{"formula": "monoclinic PdPtSr2", "sg": "P21/m, No. 11", "xc": "r2SCAN", "ε1 at 633 nm": 0.86, "imaginary dielectric function ε2(633 nm)": 13}
{"formula": "monoclinic BaPdSi", "sg": "P21/c, No. 14", "xc": "r2SCAN", "ε1 at 633 nm": -1.0, "imaginary dielectric function ε2(633 nm)": 11}
{"formula": "tetragonal Ga3NbPt12", "sg": "P4/mmm, No. 123", "xc": "r2SCAN", "ε1 at 633 nm": 12, "imaginary dielectric function ε2(633 nm)": 37}
{"formula": "monoclinic Ga2PdSc2", "sg": "C2/m, No. 12", "xc": "r2SCAN", "ε1 at 633 nm": -3.4, "imaginary dielectric function ε2(633 nm)": 14}
{"formula": "tetragonal GeLa2Ni4P3", "sg": "P4mm, No. 99", "xc": "r2SCAN", "ε1 at 633 nm": -0.89, "imaginary dielectric function ε2(633 nm)": 15}
{"formula": "orthorhombic B4Co2V", "sg": "Immm, No. 71", "xc": "r2SCAN", "ε1 at 633 nm": 3.8, "imaginary dielectric function ε2(633 nm)": 29}
{"formula": "tetragonal In2RhSc", "sg": "I4/mmm, No. 139", "xc": "r2SCAN", "ε1 at 633 nm": -8.9, "imaginary dielectric function ε2(633 nm)": 26}
{"formula": "tetragonal CCeCr2Si2", "sg": "P4/mmm, No. 123", "xc": "r2SCAN", "ε1 at 633 nm": 4.1, "imaginary dielectric function ε2(633 nm)": 17}
{"formula": "PtCu8Au2", "sg": "Immm", "xc": "r2SCAN", "ε1 at 633 nm": -10, "imaginary dielectric function ε2(633 nm)": 14}
{"formula": "hexagonal C15Pr12Re5", "sg": "P-62m, No. 189", "xc": "r2SCAN", "ε1 at 633 nm": 8.1, "imaginary dielectric function ε2(633 nm)": 15}
{"formula": "Sr3Pd7Cu2", "sg": "R-3m", "xc": "r2SCAN", "ε1 at 633 nm": -3.1, "imaginary dielectric function ε2(633 nm)": 22}
{"formula": "tetragonal Ca2Ga4PtZn3", "sg": "P-4m2, No. 115", "xc": "r2SCAN", "ε1 at 633 nm": -16, "imaginary dielectric function ε2(633 nm)": 15}
{"formula": "tetragonal Al2Hf2Zr", "sg": "P4/mbm, No. 127", "xc": "r2SCAN", "ε1 at 633 nm": 2.3, "imaginary dielectric function ε2(633 nm)": 13}
{"formula": "monoclinic IrRh2Zn", "sg": "Cm, No. 8", "xc": "r2SCAN", "ε1 at 633 nm": -18, "imaginary dielectric function ε2(633 nm)": 30}
{"formula": "ZnTi5N6", "sg": "C2/m", "xc": "r2SCAN", "ε1 at 633 nm": -2.6, "imaginary dielectric function ε2(633 nm)": 3.2}
{"formula": "rhombohedral CdHgSTe", "sg": "R3m, No. 160", "xc": "r2SCAN+rVV10", "ε1 at 633 nm": 10, "imaginary dielectric function ε2(633 nm)": 2.9}
{"formula": "Pd3Zn3Si", "sg": "R-3m", "xc": "r2SCAN", "ε1 at 633 nm": -12, "imaginary dielectric function ε2(633 nm)": 9.7}
{"formula": "rhombohedral BBa2Pd6Sb", "sg": "R-3m, No. 166", "xc": "r2SCAN", "ε1 at 633 nm": -0.23, "imaginary dielectric function ε2(633 nm)": 18}
{"formula": "tetragonal AuGa2Hf", "sg": "P4/mmm, No. 123", "xc": "r2SCAN", "ε1 at 633 nm": 2.9, "imaginary dielectric function ε2(633 nm)": 23}
{"formula": "monoclinic AlGe3Sr3", "sg": "C2/m, No. 12", "xc": "r2SCAN", "ε1 at 633 nm": 10, "imaginary dielectric function ε2(633 nm)": 14}
{"formula": "La3Cu3Al8", "sg": "Immm", "xc": "r2SCAN", "ε1 at 633 nm": -0.38, "imaginary dielectric function ε2(633 nm)": 29}
{"formula": "tetragonal AgMg7", "sg": "I4/mmm, No. 139", "xc": "r2SCAN", "ε1 at 633 nm": -30, "imaginary dielectric function ε2(633 nm)": 9.4}
{"formula": "hexagonal CuSiTh", "sg": "P-6m2, No. 187", "xc": "r2SCAN", "ε1 at 633 nm": 5.0, "imaginary dielectric function ε2(633 nm)": 19}
{"formula": "monoclinic As2P3SSc6", "sg": "C2/m, No. 12", "xc": "r2SCAN", "ε1 at 633 nm": 9.9, "imaginary dielectric function ε2(633 nm)": 11}
{"formula": "orthorhombic AuGa4PtY2", "sg": "Amm2, No. 38", "xc": "r2SCAN", "ε1 at 633 nm": 1.7, "imaginary dielectric function ε2(633 nm)": 24}
{"formula": "orthorhombic CGaTa3", "sg": "Cmcm, No. 63", "xc": "r2SCAN", "ε1 at 633 nm": 2.6, "imaginary dielectric function ε2(633 nm)": 23}
{"formula": "Mg5AgIn4", "sg": "P4/mmm", "xc": "r2SCAN", "ε1 at 633 nm": -31, "imaginary dielectric function ε2(633 nm)": 16}
{"formula": "In4GeS3", "sg": "Pmmn", "xc": "r2SCAN+rVV10", "ε1 at 633 nm": 6.1, "imaginary dielectric function ε2(633 nm)": 8.8}
{"formula": "Ti4N", "sg": "Pm-3m", "xc": "r2SCAN", "ε1 at 633 nm": 1.6, "imaginary dielectric function ε2(633 nm)": 19}
{"formula": "cubic RhRuSnY", "sg": "F-43m, No. 216", "xc": "r2SCAN", "ε1 at 633 nm": 2.4, "imaginary dielectric function ε2(633 nm)": 16}
{"formula": "tetragonal CrPt2Zn", "sg": "I4/mmm, No. 139", "xc": "r2SCAN", "ε1 at 633 nm": -2.7, "imaginary dielectric function ε2(633 nm)": 46}
{"formula": "orthorhombic N3SrZr2", "sg": "Immm, No. 71", "xc": "r2SCAN", "ε1 at 633 nm": 3.7, "imaginary dielectric function ε2(633 nm)": 3.6}